{"compound": "oxygen on a monolayer of Ti on Ir on Pt(111) at +0.6% strain", "method": "RPA (GPAW, k points: 12)", "ΔE_ads(O, θ = 1/4 ML) [eV]": -6.23}
{"compound": "pathway for GaH insertion into the H₃Si-OH bond", "method": "CCSD(T) (PySCF, jul-cc-pV(D+d)Z)", "binding energy of the pre-reaction complex [kJ mol⁻¹]": 16.62, "activation barrier for insertion [kJ mol⁻¹]": 62.26, "overall reaction energy [kJ mol⁻¹]": -65.66}
{"compound": "C hopping along Si²⁺-O-Si⁴⁺ at a rough Si(001)/SiO2 interface (across 26: Si-O-Si 159°)", "method": "HSE06 (VASP, on relaxed structures, arrangements: 3, test path: True)", "migration barrier height ΔE_m [eV]": 0.33}
{"compound": "O₂ on 1 ML Mo/W(110) with 3/8 ML coadsorbed oxygen (beside the pair)", "method": "HSE06 (our DFT code)", "E_a for O₂ dissociation [eV]": 0.10, "dissociative ΔE_ads of O₂ [eV]": -7.30, "Φ before O₂ adsorption [eV]": 5.05}
{"compound": "Ir Σ19(331) GB with a loose-site vacancy", "method": "r²SCAN", "excess volume [angstrom]": 0.322, "specific grain boundary resistance [fΩ m²]": 0.646}
{"compound": "chemisorbed O on 1 ML Zn/Os(0001)", "method": "PET-MAD (a learned potential)", "ΔE_ads(O, θ = 1/4 ML) [eV]": -3.19, "energy of adsorption of additional oxygen from 1/4 up to 1/2 monolayer coverage [eV]": -2.92, "E_ads(O) from 1/2 to 1 ML [eV]": -0.64, "ω_⊥ of adsorbed O at θ = 1/4 ML [1/cm]": 385}
{"compound": "B_Ge substitutional defect with 5 Ti, 1 Ge and 1 Si neighbours in the a-Ti₀.₅₀(Si,Ge)0.50 contact layer on Si₀.₅Ge₀.₅ (site 3 of sample 13)", "method": "HSE06 (VASP, unrelaxed)", "bulk-to-site segregation energy [eV]": -0.61, "ΔΦ_Bn [eV]": 0.005}
{"compound": "Σ = 5 (210) boundary in rhodium containing sulfur in interstitial void 1", "method": "r2SCAN (VASP, on a learned potential's structure, cutoff ev: 450, grain ang: 14, mesh ang: 32, relaxed ang: 10, semicore: True)", "per-defect segregation energy [eV]": -2.00}
{"compound": "oxygen on a monolayer of Co on Cu on Ni(111) at -2% strain", "method": "r2SCAN (VASP, free layers: 2, k points: 12, layers: 4)", "ΔE_ads(O, θ = 1/4 ML) [eV]": -2.75, "adsorption-induced work-function shift ΔΦ at θ = 1/4 ML [eV]": 0.01}
{"compound": "reaction of (H₃C)₃Si-OH with one HF molecule", "method": "CCSD(T) at the basis limit", "activation energy [eV]": 0.968, "energy of reaction (Δ_rE) [eV]": -0.518}
{"compound": "Si/amorphous Ti₀.₅₀Si₀.₅₀ interface (sample 7) with P in place of Si at site 2 of layer 2 (neighboring atoms: 1 Ti and 4 Si)", "method": "a tunnelling model on HSE06 + SOC", "log base 10 of the area-specific contact resistance in Ω cm²": -9.18}
{"compound": "O-covered Nb(110) prepared by dosing 3 L of O₂ at 350 K", "method": "BEEF-vdW (VASP)", "E_ads of the last O atoms [eV]": -4.29, "mean E_ad of atomic oxygen [eV]": -4.49}
{"compound": "Si²⁺–O–Si⁴⁺ migration pathway for P across bridge #32 (157° angle at O) at the model A Si(110)–SiO₂ interface", "method": "HSE", "migration barrier height ΔE_m [eV]": 1.20}
{"compound": "As for Si in plane 1 (site 3, with 1 Y and 4 Si as neighbours) at a contact of amorphous Y0.33Si0.67 on Si, sample 3", "method": "r2SCAN (our DFT code, on VASP's structure)", "bulk-to-site segregation energy [eV]": -0.77, "ΔΦ_Bn [eV]": -0.078}
{"compound": "Σ = 5 (310) boundary in copper containing carbon in interstitial void 1", "method": "r2SCAN (CP2K, on a learned potential's structure, mesh ang: 28, transmission mesh ang: 130)", "specific grain boundary resistance [fΩ m²]": 0.615}
{"compound": "O/Fe(110)", "method": "r2SCAN (VASP, free layers: 2, k points: 12, layers: 4)", "ΔE_ads(O, θ = 1/4 ML) [eV]": -3.66, "ω_⊥ of adsorbed O at θ = 1/4 ML [1/cm]": 494}
{"compound": "(213̄0) GB in Ru (model 2)", "method": "r²SCAN", "E_GB [J m-2]": 1.92, "excess volume [angstrom]": 0.256, "specific grain boundary resistance [fΩ m²]": 1.057}
{"compound": "W Σ3(111) with P_W at the tight GB site (2× cell)", "method": "PET-MAD (a learned potential)", "per-defect segregation energy [eV]": -2.44, "excess volume [angstrom]": 0.539}
{"compound": "oxygen on Pt(111), after 100 L of O2 at 300 K", "method": "kinetic Monte Carlo on the mean of r2SCAN and BEEF-vdW", "remark": "a saddle wasn't confirmed", "O adatom coverage [ML]": 0.02}
{"compound": "P-decorated Σ9(221) GB of Ir (interstitial position 1)", "method": "r²SCAN", "per-defect segregation energy [eV]": -1.88, "E_GB [J m-2]": -0.0800, "excess volume [angstrom]": 0.664}
{"compound": "O₂ on the oxygen-precovered (111) surface of nickel (1/2 monolayer O)", "method": "HSE06 (VASP)", "E_a for O₂ dissociation [eV]": 2.78, "dissociative ΔE_ads of O₂ [eV]": 0.66, "Φ before O₂ adsorption [eV]": 6.93}
{"compound": "Al impurity with 2 titanium and 6 silicon neighbours in a cavity of the amorphous Ti₀.₅₀Si₀.₅₀ overlayer contacting the Si substrate (site 1 of wide sample 3)", "method": "r2SCAN (VASP, relaxed)", "bulk-to-site segregation energy [eV]": -0.59, "ΔΦ_Bn [eV]": 0.013, "added volume ΔV from the dopant [Å³]": 16.7}
{"compound": "S dopant occupying the Ge position surrounded by 7 Ti and 2 Si within amorphous Ti₀.₆₂(Si,Ge)0.38 in contact with Si₀.₅Ge₀.₅ (site 6 of sample 4)", "method": "HSE06 (VASP, unrelaxed, k points: 2)", "bulk-to-site segregation energy [eV]": -2.59, "ΔΦ_Bn [eV]": -0.054}
{"compound": "a-Ti₀.₅₀Ge₀.₅₀/Ge interface model 1 with Sb_Ge in plane 3 (site 1, 4 Ge in the first shell)", "method": "HSE06 + SOC", "bulk-to-site segregation energy [eV]": -0.47, "ΔΦ_Bn [eV]": -0.434}